N on As's site with added H near the interface of Al2O3 on As-terminated In0.5Ga0.5As(001), top interface Al₂O₃/In₀.₅Ga₀.₅As(001) with As termination, no. 1, 3.8 Å on the In₀.₅Ga₀.₅As side by HISS (remark: one site in one model; shallow levels aren't counted; includes a wider rearrangement of the stack) -> stable charge with the Fermi level at the VBM of In0.5Ga0.5As 1 e, stable charge with the Fermi level at the CBM of In0.5Ga0.5As -1 e